Calculated properties

zinc-blende GaP in F-43m, cubic, substitutional Hf on the Ga site, charge 0, spin 1/2, about D2 symmetry, nucleus: Ga with 4 P at 2.35 to 2.36 Å, 3.9 Å from the atom with the most spin, mean of 4 alike, the higher in isotropic coupling's size of 2 such / r2SCAN on HSE06 geometries / net unpaired spin inside the atomic Voronoi polyhedron 0.008 electrons
clean GaN(10-10), Si atom (in Cl2HSi; bonded to H and 2 Cl, and to N of the surface) of reacted SiHCl3 (split into Cl2HSi (on Ga and N) and Cl (on Ga)), coverage 1.01 per nm² / HSE06 ΔSCF on r2SCAN+rVV10 geometries (remark: not checked against measurements; other products may be lower) / ΔBE(Si 2p3/2) vs. Si bonded to H and 3 Cl in SiHCl₃(g) -2.04 eV
ZnS in F-43m / RPBE / cell parameter a 5.513 Å; vs measured: a = 5.409 Å (zincblende, pure end member of linear composition fit)
an extra Ir atom in amorphous GeSe, charge +2, mean over cells' lowest sites / r²SCAN (remark: a learned potential made the glass; charge or spin leaves the guest in some cells) / QTAIM charge of Ir -0.42 e / total magnetisation 1 μ_B
a single Ir adatom on Au(111) / RPBE (remark: the same calculation in r2SCAN+rVV10 missed its lab check on barriers; functionals disagree on its spin) / surface migration energy by the hopping mechanism, easiest direction 0.118 eV / activation barrier for atomic exchange between the adatom and the surface layer 0.422 eV
gaseous SiHClBr2, name: dibromochlorosilane / binary-encounter-Bethe (BEB) theory on G0W0 levels//ωB97X-D3(BJ) (remark: not checked against measurements) / total electron impact ionisation cross-section at 100 eV 13.9 Å² / total electron impact ionisation cross-section at 200 eV 10.4 Å² / total electron impact ionisation cross-section at 500 eV 5.82 Å² / total electron impact ionisation cross-section at 1000 eV 3.46 Å²
amorphous In-Ga oxide (In:Ga = 1:1), O atom (neighbours In at 2.08 Å (which has 5 O), In at 2.10 Å (6 O), In at 2.13 Å (5 O); 2.38 Å from the defect) at an O vacancy (charge +2; the missing O was bonded to 3 In and 1 Ga; nearest metals In at 2.1 Å, Ga at 2.2 Å, In at 2.3 Å, In at 2.6 Å and Ga at 3.4 Å) / r2SCAN with half a core hole (remark: such values missed their lab check; a learned potential made the glass) / chemical shift of the O K absorption edge onset vs. the same atom with the defect absent -0.60 eV / shift of the intensity-weighted mean energy of the O K-edge absorption vs. the same atom with the defect absent 0.05 eV
amorphous In-Zn-O with In:Zn = 1:5, Zn atom (bonded to 4 O; 3.77 Å from the defect) at interstitial H (charge -1; as H on metal; nearest metals Zn at 1.6 Å, Zn at 1.6 Å, Zn at 2.6 Å, Zn at 2.7 Å and Zn at 2.9 Å) / r²SCAN (remark: not checked against measurements; a learned potential made the glass; the structure isn't a minimum in HSE06; usually not the lowest form at this charge; includes a lasting rearrangement of the glass; without the cell's charged background, about 0.2 eV higher per unit of positive charge; with the core hole its sign may differ) / Zn 1s binding energy shift in the initial-state approximation, relative to the Zn mean in the pristine film 0.20 eV / initial-state contribution to the Zn 1s binding energy shift, referenced to the same atom with no defect present -0.03 eV
AlH(CH3) adsorbed on Al/Sc-terminated Al3Sc(111) precovered with 3.0 (Cp) per nm², 2.03 nm² cell / rev-vdW-DF2 (remark: this method missed its lab check on clean surfaces; the surface itself rearranges; may include a further rebuilding of the surface) / energy of formation from Al(s) and CH₄(g) -0.19 eV
bare Nb(110), ordered monolayer of the phosphonic acid C6H7O3P (R-PO(OH)2 → RPO3H* + ½ H2, R = phenyl) / rev-vdW-DF2 (remark: not checked against measurements; a small difference, which magnifies errors; at one density or more, a ring has leant over, and binds through its carbons; at one density or more, a proton has passed between the heads, so the equation gives their average form) / ΔE per added molecule (3.72 → 4.34 molecules/nm², ΔE < 0 favorable) -1.2 eV
MoSi₂ in I4/mmm, tetragonal, V_Mo–P complex / RPBE on rescaled r2SCAN geometries (remark: not checked against measurements) / log₁₀(N_vac/N_host) for a trapped P fraction of 0.5 at T = 100 °C -51.9 / log₁₀(N_vac/N_host) for a trapped P fraction of 0.5 at T = 400 °C -29.1 / log₁₀(N_vac/N_host) for a trapped P fraction of 0.5 at T = 800 °C -18.6
diamond cubic Si in Fd-3m, cubic, Fe interstitial, charge +1, 3 unpaired electrons / r2SCAN + T-matrix (remark: not checked against measurements; leaves out scattering by the defect's spin or reorientation; rough, as its electronic state depends on the k-points) / f_res,min from the phonon scattering phase shifts, sharp or broad resonance 2.6 THz
O vacancy near the a-Al₂O₃/ZnO(11-20) interface, 5.3 Å into the amorphous Al2O3 from interface 1, at a site bonded to 3 Al / TASK (remark: one site in one model; one charge is only metastable; includes a wider rearrangement of the stack; not converged with the cell's size; a lower structure may be missing; the same calculation in HSE06 missed its lab check) / energy of the +2/+1 transition level relative to the valence-band edge of ZnO 3.85 eV / energy of the +2/0 transition level relative to the valence-band edge of ZnO 2.90 eV
reconstructed variant of F-bearing amorphous Al₂O₃, one impact of a neutral 15 eV Ar atom, incident along the normal, aimed at a point 0.1 Å from the highest atom, which is F, on a line that passes 0.07 Å from F 1.3 Å above the top and 0.98 Å from Al at the top, slab at 0 K / r2SCAN molecular dynamics (remark: the total energy wasn't well conserved; one trajectory, not a mean; a learned potential made the glass) / highest recoil energy among the slab's aluminum atoms 2.34 eV / highest recoil energy among the slab's oxygen atoms 0.82 eV / highest recoil energy among the slab's fluorine atoms 8.91 eV
bare Si₀.₅Ge₀.₅(100) slab with surface dimers buckled in a p(2 × 2) pattern, intact adsorbed CO, coverage 0.82 per nm² / r2SCAN on r2SCAN+rVV10 geometries (remark: one random arrangement of the alloy) / adsorption-induced vacuum level shift ΔE_vac (relative to the surface without adsorbate) -0.06 eV
Sn_Ge-doped rutile-type GeO₂ (P42/mnm) at 6.25% Ge-site occupancy (2.2×10^21 cm^-3), periodic array of neutral dopants, at the undoped r2SCAN lattice, no spin-orbit coupling / TASK on r2SCAN geometries (remark: not checked against measurements) / relative conduction band velocity at E_F assuming one electron per dopant (doped over undoped, with the dopant-array band-folding correction) 1 / Bloch character of the unfolded conduction band at the filling level for one electron per dopant atom 98 % / Sn character of the conduction band at the Fermi level corresponding to one electron per dopant 2.3 % / contribution of the replaced host atom to the conduction band before doping, at the Fermi level for one electron per dopant 3.5 %
amorphous Ga-Zn oxide (Ga:Zn = 2:1), Zn atom (bonded to 4 O; 3.73 Å from the defect) at interstitial H (charge -1; as H on metal; nearest metals Zn at 1.7 Å, Ga at 1.7 Å, Ga at 2.8 Å, Ga at 3.0 Å and Ga at 3.4 Å) / LAK on r2SCAN geometries (remark: such values missed their lab check; a learned potential made the glass; usually not the lowest form at this charge) / ⁶⁷Zn C_Q 15.7 MHz
amorphous In-Ga-O with In:Ga = 1:2, Ga atom (bonded to 4 O at 1.82 to 1.84 Å), defect-free, quenched sample 8 / LAK on r2SCAN geometries (remark: such values missed their lab check; a learned potential made the glass) / ⁷¹Ga NMR quadrupolar coupling parameter C_Q -8.9 MHz
amorphous Ga2O3, Ga atom (with a share of the trapped electrons; neighbours O at 1.95, 1.97, 1.99 and 2.04 Å; nearest metal Ga at 2.44 Å; 2.59 Å from the defect) at interstitial H (charge -1; as a hydroxyl; nearest metals Ga at 2.4 Å, Ga at 2.6 Å, Ga at 3.0 Å, Ga at 3.4 Å and Ga at 3.4 Å) / HSE06 ΔSCF on r2SCAN geometries (remark: not checked against measurements; a learned potential made the glass; metals trap two of the electrons; includes a lasting rearrangement of the glass; without the cell's charged background, about 0.2 eV higher per unit of positive charge) / Ga 2p XPS binding energy shift vs. the mean over Ga atoms in the defect-free film -0.31 eV
monoclinic ZrO₂ in P2₁/c, monoclinic, pair made of substitutional Cl on the O site and substitutional F on the O site, charge +1, spin 1/2, on the O site with 3 Zr at a mean 2.09 Å and the O site with 3 Zr at a mean 2.09 Å, about C1 symmetry, nucleus: O with 4 Zr at 2.11 to 2.29 Å, 2.11 Å from the atom with the most spin / HSE / isotropic ¹⁷O hyperfine constant A_iso 1.30 MHz / uniaxial hyperfine constant b of the oxygen-17 nucleus (A∥ = a + 2b) -7.78 MHz / eQV_zz/h at the ¹⁷O nucleus -0.56 MHz / quadrupolar asymmetry parameter η_Q 0.68 / net unpaired spin inside the atomic Voronoi polyhedron 0.077 electrons / PAW-sphere p spin population of the atom 0.020 electrons
amorphous Ga-Zn oxide (Ga:Zn = 1:2), H atom (of a hydroxyl; nearest O at 0.974 and 2.00 Å; its O has Ga at 1.94 Å (which has 3 O), Ga at 1.99 Å (5 O)) at interstitial H (charge -1; as a hydroxyl; nearest metals Ga at 2.3 Å, Ga at 2.5 Å, Ga at 2.5 Å, Zn at 3.0 Å and Zn at 3.5 Å) / r²SCAN (remark: such values missed their lab check, which had only other elements; a learned potential made the glass; metals trap two of the electrons, and in HSE06 such forms are almost never as stable as charge +1) / ²H quadrupole coupling constant C_Q 0.265 MHz / η_Q 0.11
pristine Rh(111), band of the symmetric C-H stretch of CH3 bonded to Al and Rh (one mode per cell) at the reacting site before the step Cl* + AlMe2* → AlMe2Cl (earlier: AlMe2Cl monomer dissociates at its bond to Cl), 1.0 nm² cell / rev-vdW-DF2 (remark: such values missed their lab check in r2SCAN+rVV10) / harmonic wavenumber 2873 cm^-1
Ge dangling bond (backed by two Ge and one Si) with B in place of the Ge near the interface of SiO2 on relaxed Si0.25Ge0.75(001), 0.5 Å into the Si0.25Ge0.75 from interface 2 / HSE (remark: one site in one model; this method missed its lab check) / Fermi-contact term A_iso for B-11, atom of highest spin density, q = +1 186.6 MHz
first transition state in the aqueous cleavage of the Si-H bond of SiH(OH)2-H by HF, 3 further explicit waters, etchant at 1 mol/L, associative path; at this point: Si-F forms and 2 H transfers / B3LYP-D4/C-PCM / distance between the central Si and the leaving H 1.482 Å / magnitude of the imaginary vibrational frequency 477 cm^-1 / incipient Si–F bond length 1.915 Å / angle between the forming bond and the leaving-group bond 84 degrees
Ni2Al3 in P-3m1, dissolved Ir, rich limits set by the pure elements or spontaneous vacancies, ignoring other compounds / RPBE on r2SCAN geometries (remark: the same calculation in r2SCAN missed its lab check; this route is in doubt) / Q (V_Al mechanism, equilibrium, Ni-rich, from the most stable site) 3.43 eV / equilibrium E_a for Al-vacancy-assisted diffusion from the ground-state site, Al-rich 6.90 eV
otherwise clean InN(10-10), reaction Ga(CH3)2* + H* → GaCH3* + CH4(g) (elimination from an adsorbed fragment; the group's CH3 leaves with the other site's H) at two bonded surface atoms (In-H and N-Ga(CH3)2), 1.61 nm² cell / HSE06-D3(BJ)//r2SCAN+rVV10 (remark: not checked against measurements; a carrier lies partly on the slab's underside; the surface rearranged as it relaxed) / activation barrier 2.01 eV
amorphous In-Ga-O with In:Ga = 2:1, In atom (bonded to 5 O at 2.09 to 2.21 Å), defect-free, quenched sample 3 / r2SCAN with semicore states (remark: such values missed their lab check, which had only other elements; a learned potential made the glass) / nuclear quadrupole interaction constant C_Q(¹¹⁵In) 231 MHz
amorphous Ga-Zn-O with Ga:Zn = 5:1, O atom (bonded to 2 Ga and 1 Zn; 3.94 Å from the defect) at interstitial H (charge -1; as a hydroxyl; nearest metals Ga at 2.4 Å, Ga at 2.6 Å, Ga at 2.7 Å, Zn at 3.0 Å and Ga at 3.2 Å) / HSE06 on r2SCAN geometries (remark: such values missed their lab check; a learned potential made the glass; metals trap two of the electrons) / ¹⁷O NMR quadrupolar coupling parameter C_Q 4.65 MHz
reaction of WCl₅ with PH₃ to form W(PH₂)Cl₄ and HCl in the gas phase / PBE0-D3(BJ)//ωB97X-D3(BJ) (remark: the same calculation in ωB97M-V missed its lab check on transition metals' reaction enthalpies; strong spin-orbit coupling is left out) / ΔH of reaction at 298 K 25.3 kJ/mol
amorphous InGaZnO₄ slab bearing 6.9 OH per square nanometer of surface, band of the bend of OH bonded to two Zn (mixed with the twist of SiH2 bonded to two O; torsion of OH bonded to Si; the higher in wavenumber of 2 such; one mode per cell) at the reacting site after the step O-SiH3* + H2O → O-SiH2(OH)* + H2 (earlier: SiH3(NiPr2) binds at O-H and loses NiPr2 as HNiPr2), 1.2 nm² cell / rev-vdW-DF2 (remark: not checked against measurements; one small patch, and a learned potential made the glass; the product may have lower forms) / infrared intensity per cell for polarization perpendicular to the surface 8.7 km/mol
the 180° domain wall on (21-30) in wurtzite AgI, an IDB* with a kink every 2½ cells, whose step moves those kinks, at +3% biaxial strain across the polar axis / GGA-PBEsol (remark: not checked against measurements; the functionals may have ended in unlike forms of the wall) / domain wall energy per unit area 33.8 mJ/m²
cubic Y2O3 in Ia-3, interstitial O, net spin 1 μB at charge +1 and 0 μB at charge 0 / r²SCAN / ΔQ (+1/0) 4.01 amu^½ Å / largest atomic displacement between the +1 and 0 charge states 0.55 Å